PBEsol gives the (10-10) surface of RuAl2 (P-3m1) (9.9 Å film) a surface energy of 1.77 J/m2.

LDA gives TaNbMo2As8 (Cm) a volume of 17.1 Å³/atom.

PBE0@PBE predicts that a substitutional carbon impurity at the nitrogen site in willemite-II Si₃N₄ (sublattice concentration 1/16) (remark: doubtful) has a calculated widest gap near the Fermi level of 2.970 eV and a net spin moment of the cell of 1 μB. Experimentally, undoped Si3N4 (amorphous) has a band gap of 5.0 eV (approximate value).

optB88-vdW predicts that a neutral aluminum-on-antimony antisite defect (next to 1 Al and 3 In) in ordered In₀.₅Al₀.₅Sb (P3m1) (36 atoms per supercell) has a calculated widest gap near the Fermi level of 0.212 eV and a calculated gap between filled and empty levels of 0.000 eV.

PBEsol gives a (110)-oriented surface of Cs₂NiO₂ (cesium nickel oxide) (I4/mmm) (film 6.2 angstroms in thickness) a surface energy of 0.14 J/m2.

PBEsol predicts that a (10-10)-oriented surface of PtTe₂ (platinum telluride) (P-3m1) (film 10.5 angstroms in thickness) has a surface energy of 0.67 J/m2.

PBE+D3(BJ) gives a substitutional oxygen impurity at the nitrogen site (site 2 of 2) in B₃N₂P (R32) (sublattice concentration 1/12) a substitution energy of -0.16 eV.

rVV10 gives a neutral carbon monovacancy (site 6 of 6) in TaSiC₂ (P3m1) (36 atoms per supercell) a density of states within about 0.4 eV of the Fermi level of 0.342 states/eV per atom.

PET-OMAD-S (machine-learned potential) predicts that a (010)-oriented surface of Si₂CGe (Cm) (film 3.4 angstroms in thickness) has a surface energy of 0.99 J/m2.

HSEsol predicts that InGa2Al2Sb5 (R3m) has a calculated band gap of 0.59 eV.

PBEsol gives Li substituting for Mg (site 3 of 3) in Mg3ZnO4 (Pmm2) (under +0.75% of biaxial strain in the (010) plane ({0001} on the underlying hexagonal axes), 16.7% Li) a lattice constant a of 3.518 Å, a lattice constant b of 4.138 Å, a lattice constant c of 6.070 Å, a mean distance from the doped site to its 5 nearest neighbours of 2.086 Å and a change in volume per atom of -1.657 %.

LDA gives scheelite ThGeO₄ (remark: doubtful: it includes the strain energy of another functional's geometry) an energy of formation of -3.17 eV/atom.

r2SCAN gives a (10-10)-oriented surface of HfNbC₂ (hafnium niobium carbide) (R-3m) (film 5.5 angstroms in thickness) (remark: doubtful: it includes the strain energy of another functional's geometry) a surface energy of 3.77 J/m2.

LDA gives a (010)-oriented surface of BiSbSTe₂ (Pm) (film 14.7 angstroms in thickness) an electron affinity of 4.58 eV.

PBE+rVV10L gives a (001)-oriented surface of ZrHf₂CN₂ (I4/mmm) (film 6.9 angstroms in thickness) (remark: doubtful: it includes the strain energy of another functional's geometry) a surface energy of 1.65 J/m2.

HSE06 gives a (110)-oriented surface of zinc-blende CdSe (F-43m) (film 8.6 angstroms in thickness) an electron affinity of 3.95 eV. Measurements on CdSe (wurtzite, P63mc) find an electron affinity of 4.95 eV (300 K).

PET-OMAD-S (machine-learned potential) gives RbW2O6 (Fd-3m) a volume of 15.3 Å³/atom.

PBE gives rhombohedral TiBaO₃ a static permittivity of 31.7. Experimentally, it has a static permittivity of 500 (trigonal perovskite, 173 to 203 K, approximate, below 100 MHz).

r²SCAN+D3(BJ) predicts that a sheet of In2SeS (R3m) (4 layers) (remark: doubtful) has an ionization energy of 5.78 eV.

PBEsol predicts that a (110)-oriented film of Ra (~11 Å thick) has a density of states within about 0.2 eV of the Fermi level of 0.975 states/eV per atom.

r2SCAN gives ZrTi₂CN₂ (I4mm) a lattice constant a of 3.111 Å, a lattice constant c of 13.32 Å, a density of 5.848 g/cm³, a mean distance to the nearest neighbour of 2.114 Å and a shortest distance between two atoms of 2.057 Å.

rev-vdW-DF2 predicts that Bi₂Se (bismuth selenide) (P-3m1) (remark: doubtful) has a density of states within about 0.4 eV of the Fermi level of 0.461 states/eV per atom.

r²SCAN+rVV10 gives an atomically thin sheet of WSSe (R3m) (1L) (remark: doubtful) an ionization energy of 5.27 eV.

HSE06 gives a (11-20)-oriented film of TaN (tantalum nitride) (around 10 angstroms thick, outermost tantalum swapped out for niobium) (remark: doubtful: this k-mesh is coarse for a metal) a work function of 4.19 eV.